Simulation summary

amorphous Ta2O5 with 4.7 OH per nm², reaction O-H* + MoCl5 → O-MoCl4* + HCl at a full inhibitor layer of butylphosphonic acid (bound by BuPO3H2 + OH* → PC4H10O3* + H2O; 4.7 per nm²), less one molecule per cell,, 1.27 nm² cell, gas at 10 Pa by transition-state theory on optB88-vdW//r2SCAN+rVV10 (remark: not checked against measurements; from a constrained structure, not a true saddle; one patch of a glass that a learned potential made; the reference layer relaxed to a lower form; the slab has a lower form; with estimated vibrations) → log10 of the rate constant from the adsorbed state in s⁻¹ at 400 °C -5.6
hydroxylated monoclinic ZrO$_2$(-111) with 4.5 bridging OH nm⁻², reaction C4H12NSi* + H2O → C4H13NOSi + H* at a full inhibitor layer of bis(dimethylamino)dimethylsilane (bound by SiMe2(NMe2)2 + H* → SiC4H12N* + C2H7N; 2.3 per nm²), supercell area 1.33 nm², p$_{gas}$ = 10 Pa by transition-state theory on rev-vdW-DF2//r2SCAN+rVV10 (remark: r2SCAN+rVV10 missed its lab check on layers' densities and losses; a higher saddle may lie on the way; with estimated vibrations) → log10 of the rate constant from the adsorbed state in s⁻¹ at 250 °C -0.4
a-Al$_2$O$_3$ with an OH site density of 7.2 sites/nm², reaction Mo(CO)6 → Mo(CO)5* + CO at a full inhibitor layer of butanoic acid (bound by nPrCOOH + OH* → C4H7O2* + H2O; 4.5 per nm²), supercell area 1.11 nm², p$_{gas}$ = 10 Pa by transition-state theory on rev-vdW-DF2//r2SCAN+rVV10 (remark: not checked against measurements; a surface atom is drawn up, over an unknown barrier; from a constrained structure, not a true saddle; one patch of a glass that a learned potential made; the slab has a lower form; with estimated vibrations) → log10 of the rate constant from the adsorbed state in s⁻¹ at 250 °C -38.1
a-InGaZnO$_4$ with an OH site density of 6.9 sites/nm², reaction O-H* + Hf(NMe2)4 → O-Hf(NMe2)3* + HNMe2 (Hf(NMe2)4 = tetrakis(dimethylamido)hafnium) at a full inhibitor layer of aniline (bound by aniline + OH* → C6H6N* + H2O; 4.3 per nm²), supercell area 1.16 nm², p$_{gas}$ = 10 Pa by transition-state theory on HSE06-D3(BJ)//r2SCAN+rVV10 (remark: not checked against measurements; a higher saddle may lie on the way; its electronic state is in doubt; may be too low, as electrons probably enter the slab's coarsely sampled conduction band; one patch of a glass that a learned potential made; the slab has a lower form; with estimated vibrations) → log10 of the rate constant from the adsorbed state in s⁻¹ at 250 °C -31.4
clean W(110), reaction [C5H4N]* + Hf(MeCp)2Me(OMe) → Me* + [C5H4N]Hf(MeCp)2(OMe)* (Hf(MeCp)2Me(OMe) = methoxo(methyl)bis(methylcyclopentadienyl)hafnium) at a full inhibitor layer of pyridine (bound by pyridine → C5H4N* + ½ H2; 4.7 per nm²), less one molecule per cell,, supercell area 1.48 nm², p$_{gas}$ = 10 Pa by transition-state theory on optB88-vdW//r2SCAN+rVV10 (remark: not checked against measurements; from a constrained structure, not a true saddle; the top may be a constrained point on the way into the layer; with estimated vibrations) → log10 of the rate constant from the adsorbed state in s⁻¹ at 250 °C -1.1
bare TiN(100), reaction [C6H13S]* + Ru(EtCp)2 → EtCp* + [C6H13S]Ru(EtCp) (Ru(EtCp)2 = bis(ethylcyclopentadienyl)ruthenium) at a full inhibitor layer of hexanethiol (bound by HexSH → C6H13S* + ½ H2; 5.6 per nm²), 1.78 nm² cell, gas at 10 Pa by transition-state theory on rev-vdW-DF2//r2SCAN+rVV10 (remark: not checked against measurements; a surface atom is drawn up, over an unknown barrier; from a constrained structure, not a true saddle; its electronic state is in doubt; with estimated vibrations) → log10 of the rate constant from the adsorbed state in s⁻¹ at 250 °C -91.3
a-SiO$_2$ with an OH site density of 4.1 sites/nm², reaction Ru(acac)2(CO)2 → Ru(acac)2(CO)* + CO (Ru(acac)2(CO)2 = bis(acetylacetonato)dicarbonylruthenium), supercell area 1.45 nm², p$_{gas}$ = 10 Pa by transition-state theory on optB88-vdW//r2SCAN+rVV10 (remark: r2SCAN+rVV10 missed its lab check on sticking probabilities; one patch of a glass that a learned potential made; the slab has a lower form; with estimated vibrations) → log10 of the rate constant from the adsorbed state in s⁻¹ at 250 °C -6.3
a-MoO$_3$ surface (4.1 OH nm⁻²) representing the native oxide of molybdenum, reaction SiMe3(NMe2) → SiMe3* + NMe2* (SiMe3(NMe2) = (dimethylamino)trimethylsilane), supercell area 1.46 nm², p$_{gas}$ = 10 Pa by transition-state theory on rev-vdW-DF2//r2SCAN+rVV10 (remark: this method missed its lab check on sticking probabilities; a lower, reacted state exists; an electron probably moves on adsorption; one patch of a glass that a learned potential made; the adsorbed molecule is an ion; with estimated vibrations) → log10 of the rate constant from the adsorbed state in s⁻¹ at 250 °C -0.5
clean Ru(0001), reaction [C2H3O2]* + Hf(OtBu)4 → OtBu* + [C2H3O2]Hf(OtBu)3* (Hf(OtBu)4 = tetrakis(tert-butoxo)hafnium) at a full inhibitor layer of acetic acid (bound by AcOH → C2H3O2* + ½ H2; 7.6 per nm²), less one molecule per cell,, supercell area 1.57 nm², p$_{gas}$ = 10 Pa by transition-state theory on optB88-vdW//r2SCAN+rVV10 (remark: not checked against measurements; from a constrained structure, not a true saddle; its electronic state is in doubt; with estimated vibrations) → log10 of the rate constant from the adsorbed state in s⁻¹ at 250 °C -32.8
amorphous Si$_3$N$_4$ surface with 4.3 NH$_2$ nm⁻² and 4.3 NH nm⁻², reaction [C4H7O2]* + HfCl4 → Cl* + [C4H7O2]HfCl3 at a full inhibitor layer of butanoic acid (bound by nPrCOOH + NH2* → C4H7O2* + NH3; 4.3 per nm²), supercell area 1.16 nm², p$_{gas}$ = 10 Pa by transition-state theory on rev-vdW-DF2//r2SCAN+rVV10 (remark: not checked against measurements; a higher saddle may lie on the way; an unconfirmed saddle; its edge-sharing tetrahedra may be unusually reactive; one patch of a glass that a learned potential made; the slab has a lower form; with estimated vibrations) → log10 of the rate constant from the adsorbed state in s⁻¹ at 250 °C -14.5
Si(100)-(2×1), with one H on each dimer atom, reaction Si-H* + MoCp2H2 → Si-MoH(C5H5)2* + H2 (MoCp2H2 = bis(cyclopentadienyl)dihydridomolybdenum), 1.18 nm² cell, gas at 10 Pa by transition-state theory on HSE06-D3(BJ)//r2SCAN+rVV10 (remark: r2SCAN+rVV10 missed its lab check on sticking probabilities; with estimated vibrations) → log10 of the rate constant from the adsorbed state in s⁻¹ at 250 °C -2.3
clean Cu(111), reaction AlMe2(OiPr) → C5H12AlO* + H* (by C-H scission; AlMe2(OiPr) = isopropoxodimethylaluminium) at a full inhibitor layer of acetic acid (bound by AcOH → C2H3O2* + ½ H2; 6.7 per nm²), less one molecule per cell,, supercell area 1.48 nm², p$_{gas}$ = 10 Pa by transition-state theory on optB88-vdW//r2SCAN+rVV10 (remark: not checked against measurements; the inhibitors move aside, over an unknown barrier; with estimated vibrations) → log10 of the rate constant from the adsorbed state in s⁻¹ at 250 °C -1.8
bare Mo(110), reaction [C4H9S]* + Mo(CO)6 → [C4H9S]Mo(CO)5* + CO at a full inhibitor layer of butanethiol (bound by BuSH → C4H9S* + ½ H2; 5.9 per nm²), less one molecule per cell,, 1.54 nm² cell, gas at 10 Pa by transition-state theory on rev-vdW-DF2//r2SCAN+rVV10 (remark: not checked against measurements; from a constrained structure, not a true saddle; with estimated vibrations) → log10 of the rate constant from the adsorbed state in s⁻¹ at 250 °C -13.4
a-HfO$_2$ with an OH site density of 6.7 sites/nm², reaction Ru(tmm)(CO)3 → Ru(tmm)(CO)2* + CO (Ru(tmm)(CO)3 = tricarbonyl(trimethylenemethane)ruthenium) at a full inhibitor layer of 3-hexyne (bound by hexyne + H* → C6H11*; 2.5 per nm²), supercell area 1.19 nm², p$_{gas}$ = 10 Pa by transition-state theory on ωB97M-V//r2SCAN+rVV10 (remark: not checked against measurements; a higher saddle may lie on the way; from a constrained structure, not a true saddle; one patch of a glass that a learned potential made; with estimated vibrations) → log10 of the rate constant from the adsorbed state in s⁻¹ at 250 °C -20.7
OH-covered Cu$_2$O(100) (5.6 bridging OH per nm²), a model for native Cu oxide, reaction O-H* + Ru(tmm)(CO)3 → O-Ru(CO)3(tmm·H)* (Ru(tmm)(CO)3 = tricarbonyl(trimethylenemethane)ruthenium) at a full inhibitor layer of 3-hexyne (bound by hexyne + H* → C6H11*; 2.8 per nm²), supercell area 1.43 nm², p$_{gas}$ = 10 Pa by transition-state theory on HSE06-D3(BJ)//r2SCAN+rVV10 (remark: not checked against measurements; with estimated vibrations) → log10 of the rate constant from the adsorbed state in s⁻¹ at 250 °C -18.0
Si0.5Ge0.5(100)-(2×1), with one H on each dimer atom, reaction Si-H* + Ru(tmm)(CO)3 → Si-Ru(CO)3(tmm·H)* (Ru(tmm)(CO)3 = tricarbonyl(trimethylenemethane)ruthenium), 1.22 nm² cell, gas at 10 Pa by transition-state theory on optB88-vdW//r2SCAN+rVV10 (remark: r2SCAN+rVV10 missed its lab check on sticking probabilities; from a constrained structure, not a true saddle; one random arrangement of the alloy; with estimated vibrations) → log10 of the rate constant from the adsorbed state in s⁻¹ at 250 °C -4.7
a-WO$_3$ with 4.1 OH/nm² (W native oxide model), reaction [C2H3O2]* + HfCl4 → Cl* + [C2H3O2]HfCl3 at a full inhibitor layer of acetic acid (bound by AcOH + OH* → C2H3O2* + H2O; 3.4 per nm²), supercell area 1.46 nm², p$_{gas}$ = 10 Pa by transition-state theory on HSE06-D3(BJ)//r2SCAN+rVV10 (remark: not checked against measurements; an unconfirmed saddle; one patch of a glass that a learned potential made; with estimated vibrations) → log10 of the rate constant from the adsorbed state in s⁻¹ at 250 °C -8.6
amorphous TiO2 with 4.1 OH per nm², carrying the product of O-H* + Ru(PhEt)(Et-chd) → O-Ru(PhEt)(Et-chd·H)*, reaction Ru(PhEt)(Et-chd·H)* + H2 → RuH(PhEt)* + Et-chd·H2, 1.46 nm² cell, gas at 10 Pa by transition-state theory on optB88-vdW//r2SCAN+rVV10 (remark: not checked against measurements; a higher saddle may lie on the way; a lower path may exist; one patch of a glass that a learned potential made; the precursor's own reaction is doubtful; the saddle may be that of another motion; with estimated vibrations) → log10 of the rate constant from the adsorbed state in s⁻¹ at 250 °C -0.5